First-principles data

Calculations on the gas-phase reaction Si(CH3)3(N(C(CH3)(NCH3))(CH3)) → CH3NC(CH3)NCH2 + SiH(CH3)3 with ωB97M(2)//PBE0-D3(BJ) (remark: not checked against measurements) yield a molar enthalpy of reaction at 298 K of 178.0 kJ mol⁻¹.
With ωB97M-V//PBE0-D3(BJ), we obtain for the gas-phase reaction PtMe2(cod) + H2 → PtHMe(cod) + CH4 (cod: 1,5-cyclooctadiene) (remark: not checked against measurements) a reaction enthalpy change, ΔH_rxn (298 K) of -53.0 kJ mol⁻¹, a Gibbs free energy of reaction at 298 K and 1 bar of -62 kJ mol⁻¹, a Gibbs free energy of reaction at 500 K and 1 bar of -67 kJ mol⁻¹ and a Gibbs free energy of reaction at 700 K and 1 bar of -70 kJ mol⁻¹.
Calculations on the gas-phase reaction Si3H8 → Si2H6 + SiH2 with r2SCAN+rVV10//PBE0-D3(BJ) (remark: not checked against measurements) yield a molar enthalpy of reaction at 298 K of 254.0 kJ mol⁻¹.
With r2SCAN-D4//ωB97X-D3(BJ), we obtain for the gas-phase reaction HfCpCl3 + Si(NH2)3 → HfCpCl2 + SiCl(NH2)3 (second reactant: a molecular model of a K centre, which is a threefold Si with an unpaired electron; surface modeled: silicon nitride) (remark: not checked against measurements; strong spin-orbit coupling is left out) an enthalpy change from reactants to products at 298 K of -4.2 kJ mol⁻¹.
With PBE0-D3(BJ), we obtain for the gas-phase reaction BMe2(OtBu) → BMe2(OH) + Me2C=CH2 (remark: not checked against measurements) a reaction enthalpy change, ΔH_rxn (298 K) of 53.2 kJ mol⁻¹ and a molar reaction entropy Δ_rS_m at 298 K and 1 bar of 180 J/(mol K).
Calculations on SiBr4 + Si2H6 → SiHBr3 + SiH3SiH2Br (gas-phase ligand exchange) with r2SCAN-D4//ωB97X-D3(BJ) (remark: not checked against measurements) yield an enthalpy change from reactants to products at 298 K of -4.5 kJ mol⁻¹.
With ωB97M-V//PBE0-D3(BJ), we obtain for the gas-phase reaction PH2(iPr) → PH + C3H8 (remark: not checked against measurements) a reaction enthalpy change, ΔH_rxn (298 K) of 202.3 kJ mol⁻¹, a Gibbs free energy of reaction at 298 K and 1 bar of 160 kJ mol⁻¹, a Gibbs free energy of reaction at 500 K and 1 bar of 132 kJ mol⁻¹ and a Gibbs free energy of reaction at 700 K and 1 bar of 104 kJ mol⁻¹.
Calculations on the gas-phase reaction CH3CN → CH2CN + H with r2SCAN+rVV10//PBE0-D3(BJ) yield a molar enthalpy of reaction at 298 K of 374.8 kJ mol⁻¹.
With r2SCAN-D4//ωB97X-D3(BJ), we obtain for the reaction of ScBr3 with HCl to form ScBr2Cl and HBr in the gas phase (remark: the same calculation in ωB97M-V missed its lab check on transition metals' reaction enthalpies) an enthalpy change from reactants to products at 298 K of 0.3 kJ mol⁻¹.
With ωB97M-V//ωB97X-D3(BJ), we obtain for ScCl3 + AlH3 → ScHCl2 + AlH2Cl (gas-phase ligand exchange) (remark: not checked against measurements) an enthalpy change from reactants to products at 298 K of 51.3 kJ mol⁻¹, a reaction Gibbs energy ΔrG at 100 °C and 1 bar of 41.6 kJ mol⁻¹, a reaction Gibbs energy ΔrG at 200 °C and 1 bar of 38.5 kJ mol⁻¹, a reaction Gibbs energy ΔrG at 300 °C and 1 bar of 35.2 kJ mol⁻¹ and a reaction Gibbs energy ΔrG at 400 °C and 1 bar of 31.9 kJ mol⁻¹.
Calculations on the gas-phase reaction Ir(hfac)(C2H4)2 + NH3 → Ir(NH2)(C2H4)2 + Hhfac (hfac: hexafluoroacetylacetonato) with CCSD(T)//PBE0-D3(BJ) (remark: not checked against measurements) yield a reaction enthalpy change, ΔH_rxn (298 K) of 184.1 kJ mol⁻¹.
With ωB97M-V//PBE0-D3(BJ), we obtain for the gas-phase reaction Ni(CH2CHCH2)Cp → NiHCp + CH2CCH2 (remark: not checked against measurements; unsure, as CCSD(T) disagrees) a molar enthalpy of reaction at 298 K of 244.8 kJ mol⁻¹.
Calculations on the gas-phase reaction SiH3(NiPr2) → SiH4 + iPrN=CMe2 with CCSD(T)//PBE0-D3(BJ) (remark: not checked against measurements) yield a reaction enthalpy change, ΔH_rxn (298 K) of 104.4 kJ mol⁻¹.
Calculations on the gas-phase reaction Rh(acac)3 + NH3 → Rh(NH2)(acac)2 + Hacac (acac: acetylacetonato) with ωB97M-V//PBE0-D3(BJ) (remark: not checked against measurements) yield a reaction enthalpy change, ΔH_rxn (298 K) of 148.1 kJ mol⁻¹, a Gibbs free energy of reaction at 298 K and 1 bar of 126 kJ mol⁻¹, a Gibbs free energy of reaction at 500 K and 1 bar of 109 kJ mol⁻¹ and a Gibbs free energy of reaction at 700 K and 1 bar of 91 kJ mol⁻¹.
With r2SCAN+rVV10//PBE0-D3(BJ), we obtain for the gas-phase reaction Si(CH3)3(OH) → Si(CH3)2(O) + CH4 (remark: not checked against measurements) a molar enthalpy of reaction at 298 K of 161.3 kJ mol⁻¹.
Calculations on the gas-phase reaction InH2(NMe2) → InH3 + MeN=CH2 with CCSD(T)//PBE0-D3(BJ) (remark: not checked against measurements) yield a reaction enthalpy change, ΔH_rxn (298 K) of 113.4 kJ mol⁻¹.
With r2SCAN-D4//PBE0-D3(BJ), we obtain for the gas-phase reaction GaCl2(NHEt) → GaHCl2 + HN=CHMe (remark: not checked against measurements) a reaction enthalpy change, ΔH_rxn (298 K) of 126.1 kJ mol⁻¹.
With ωB97M(2)//PBE0-D3(BJ), we obtain for the gas-phase reaction Co(tmeda)Cl2 → CoCl2 + tmeda (tmeda: tetramethylethylenediamine) (remark: not checked against measurements) a molar enthalpy of reaction at 298 K of 226.2 kJ mol⁻¹.
Calculations on the gas-phase reaction ZrCp2Me2 + HF → ZrCpMe2F + CpH with ωB97M-V//PBE0-D3(BJ) (remark: not checked against measurements) yield a reaction enthalpy change, ΔH_rxn (298 K) of -9.4 kJ mol⁻¹, a Gibbs free energy of reaction at 298 K and 1 bar of -28 kJ mol⁻¹, a Gibbs free energy of reaction at 500 K and 1 bar of -39 kJ mol⁻¹ and a Gibbs free energy of reaction at 700 K and 1 bar of -50 kJ mol⁻¹.
Calculations on the gas-phase ligand exchange MoCl4 + SiH2Cl2 → MoHCl3 + SiHCl3 with PW6B95-D3(BJ)//ωB97X-D3(BJ) (remark: not checked against measurements) yield an enthalpy change from reactants to products at 298 K of 16.3 kJ mol⁻¹.
Calculations on the gas-phase reaction SiMe(OMe)3 + HF → SiMeF(OMe)2 + MeOH with r2SCAN-D4//PBE0-D3(BJ) (remark: not checked against measurements) yield a reaction enthalpy change, ΔH_rxn (298 K) of -45.5 kJ mol⁻¹.
With ωB97M-V//PBE0-D3(BJ), we obtain for the gas-phase reaction SiCl3OCH(CH2N(CH3)2)(CH3) → CH3N(CH3)CH2C(CH3)O + SiHCl3 (remark: not checked against measurements) a molar enthalpy of reaction at 298 K of 178.8 kJ mol⁻¹.
With CCSD(T)//PBE0-D3(BJ), we obtain for the gas-phase reaction SiPh(OMe)3 → SiHPh(OMe)2 + HCHO (remark: not checked against measurements) a reaction enthalpy change, ΔH_rxn (298 K) of 204.8 kJ mol⁻¹.
Calculations on the gas-phase reaction cyclo[C(CH2CH3)CH2CH2CH2CH2CH] → cyclo[C(CH2)CH2CH2CH2CH2CH] + CH3 with RPBE//PBE0-D3(BJ) yield a molar enthalpy of reaction at 298 K of 268.4 kJ mol⁻¹.